| compound | symmetry | system | method | remark | result |
|---|---|---|---|---|---|
| ordered ZnSn0.5Si0.5N2 | I-4, tetragonal | biaxial ε_∥ = +2%, (001) plane | r2SCAN+D3(BJ) | without LO-TO splitting | highest optical phonon frequency at Γ 793 1/cm |
| calcium tin telluride Ca2SnTe3 | P-3m1, trigonal | - | LDA | - | electron effective mass m* 0.42 m0 |
| YMoPb | P4/nmm | - | r2SCAN | - | mass density 9.366 g/cm³; avg. NN distance r_NN 2.943 Å; lattice parameter a 4.143 Å; lattice parameter c 8.101 Å; average of the 9 shortest interatomic distances from the Pb site 2.998 Å |
| zinc oxide ZnO2 | Pa-3, cubic | biaxial ε_∥ = +1%, (110) plane | r2SCAN+D4 | - | atomic volume 10 Å3/atom |
| RhSn2 | I4/mcm | +2% biaxial strain in the (110) plane | MACE-MPA-0 (machine-learned potential) | without LO-TO splitting | highest optical phonon frequency at Γ 146 1/cm |
| GaAl3P3As | Pmm2 | - | PET-OMAD-S (machine-learned potential) | - | bulk modulus B_0 78 GPa |
| lithium barium selenide Li2BaSe2 | I4/mmm, tetragonal | constrained to the Li2BaTe2 lattice | DD-r2SCANH | - | calculated bandgap energy 3.4 eV |
| In3AsS3 | Cm | +4.5% uniaxial strain along [001], other dimensions held | MS-PBEl | - | calculated bandgap energy 0.3 eV |
| calcium magnesium antimonide CaMgSb | I4/mmm, tetragonal | - | HSE06 | - | single-crystal elastic constant C33 96.01 GPa; single-crystal elastic constant C44 26.67 GPa; Poisson's ratio ν_H in the Hill approximation 0.222; longitudinal acoustic velocity (polycrystalline average) 4.750 km/s; aggregate shear-wave velocity V_S 2.839 km/s; Debye temperature from elastic constants 312.8 K |
| cesium gold mercury telluride CsAuHgTe2 | Cmme, orthorhombic | - | PBEsol | - | atomic volume 36 Å3/atom |
| lutetium scandium aluminum sulfide LuScAl4S8 | C2/m, monoclinic | constrained to the LuScIn4S8 lattice | PET-MAD-S 1.6 (machine-learned potential) | - | minimum optical phonon frequency ω_min at the Γ point (imaginary modes negative) -87.89 1/cm |
| zirconium tantalum aluminum carbide Zr3Ta2AlC2 | P3m1, trigonal | - | r2SCAN | - | ΔE_f -0.6 eV/atom |
| intermetallic Cr3Co4Zn | R-3m, rhombohedral | - | MACE-MPA-0 (machine-learned potential) | - | atomic volume 12 Å3/atom |
| strontium bismuth antimonide Sr2BiSb2 | Immm, orthorhombic | constrained to the Ba2BiSb2 lattice | HSE06 | - | minimum optical phonon frequency ω_min at the Γ point (imaginary modes negative) 51.87 1/cm |
| intermetallic MnCrAl | P4/nmm, tetragonal | - | PBEsol+DMFT | - | calculated bandgap energy 0.0 eV |
| BaCaGe4O10 | P1 | - | PBEsol | - | ΔE_f -2.1 eV/atom |